First-principles data

tetragonal CaRuBN (P4/nmm) / HSE / density of states within about 0.4 eV of the Fermi level 0.382 states/eV per atom
AuCu (Pmma), neutral Cu vacancy, 32-atom cell / r2SCAN+rVV10 / density of states within about 0.4 eV of the Fermi level 0.270 states/eV per atom
orthorhombic RuNi$_{3}$Al$_{4}$ (Cmmm) / MS-PBEl / density of states within about 0.4 eV of the Fermi level 0.456 states/eV per atom
TbCuAs2 (P4/nmm), neutral Tb vacancy, 32-atom cell / GGA-PBEsol / density of states within about 0.4 eV of the Fermi level 1.675 states/eV per atom / spin polarisation near the Fermi level -78.39 % / net spin moment of the cell 41.98 μB / largest spin moment on one atom 5.942 μB
TiMn2Pt (P4/mmm), Mo substituting for Ti, 1 in 8 / TM / density of states within about 0.4 eV of the Fermi level 1.073 states/eV per atom / spin polarisation near the Fermi level 0.59 % / net spin moment of the cell 2.421 μB / largest spin moment on one atom 3.207 μB
La3Pt2Zn4 (C2/m), Cu substituting for Pt, 1 in 6 / vdW-DF3-opt2 / density of states within about 0.4 eV of the Fermi level 0.764 states/eV per atom
orthorhombic Rh$_{3}$CuAl$_{4}$ (Pmmm), neutral Al-on-Cu antisite defect (Al$_\text{Cu}$), 32-atom cell / GGA-PBEsol / density of states within about 0.4 eV of the Fermi level 0.312 states/eV per atom
Mg4Au3Cu (R-3m) / WC / density of states within about 0.4 eV of the Fermi level 0.282 states/eV per atom
monoclinic Si$_{7}$C (Cm) / HSE / density of states within about 0.4 eV of the Fermi level 0.032 states/eV per atom
rhombohedral Sc$_{4}$NiCu$_{2}$Ga (R-3m) / AM05 / density of states within about 0.4 eV of the Fermi level 0.755 states/eV per atom
trigonal HfZr$_{2}$MoN$_{4}$ (P3m1) / GAM / density of states within about 0.4 eV of the Fermi level 0.553 states/eV per atom
NbTi5C6 (P2/m), neutral C vacancy (site 2 of 4), 24-atom cell / DFT-LDA / density of states within about 0.4 eV of the Fermi level 0.274 states/eV per atom
trigonal HfTiP (P31m) / GGA-PBEsol / density of states within about 0.4 eV of the Fermi level 0.808 states/eV per atom
epsilon-TaN (P-62m), Ta-site Ce (Ce$_\text{Ta}$) (3-fold site), 1 in 18 / GGA-PBEsol (remark: doubtful: the average over energy may be far from the value at the Fermi level itself, and can even change the other way) / density of states within about 0.4 eV of the Fermi level 0.262 states/eV per atom
triclinic Zr$_{7}$As$_{4}$ (P-1), neutral As-site vacancy (V$_\text{As}$) (site 3 of 4), 44-atom cell / r²SCAN / density of states within about 0.4 eV of the Fermi level 0.678 states/eV per atom
Ti2HfNb2C5 (R3m), neutral Hf vacancy, 40-atom cell / GGA-PBEsol / density of states within about 0.4 eV of the Fermi level 0.292 states/eV per atom
trigonal HfTiSSe$_{3}$ (P3m1), Se-site I (I$_\text{Se}$) (site 6 of 6), 1 in 18 / rVV10 / density of states within about 0.4 eV of the Fermi level 0.407 states/eV per atom
orthorhombic Sc$_{2}$Pd$_{2}$Ga (Immm), neutral Pd-site vacancy (V$_\text{Pd}$), 30-atom cell / r²SCAN / density of states within about 0.4 eV of the Fermi level 0.668 states/eV per atom
trigonal Ag$_{2}$IrF$_{6}$ (P-31m), Ag-site Hg (Hg$_\text{Ag}$), 1 in 6 / GGA-PBEsol (remark: doubtful: it relaxed to a cell whose proportions differ from the given one's by over 8%) / density of states within about 0.4 eV of the Fermi level 0.622 states/eV per atom / spin polarisation near the Fermi level -32.18 % / net spin moment of the cell 1.997 μB / largest spin moment on one atom 0.368 μB
rhombohedral PdCu$_{6}$ (R-3m) / MGGAC / density of states within about 0.4 eV of the Fermi level 0.285 states/eV per atom
hexagonal BaMn$_{3}$As$_{3}$ (P6$_{3}$/m) / EV93 / density of states within about 0.4 eV of the Fermi level 0.723 states/eV per atom / spin polarisation near the Fermi level 41.12 % / largest spin moment on one atom 0.561 μB
L12 Pt$_{3}$Ag (Pm-3m), Ag-site Sr (Sr$_\text{Ag}$), 1 in 8 / GGA-PBEsol / density of states within about 0.4 eV of the Fermi level 0.897 states/eV per atom
Ta2Pd9Zn (P4/mmm) / GGA-PBEsol / density of states within about 0.4 eV of the Fermi level 0.413 states/eV per atom
monoclinic Ca$_{4}$LaY$_{3}$Te$_{7}$S (Cm), far pair / HSE / density of states within about 0.4 eV of the Fermi level 0.365 states/eV per atom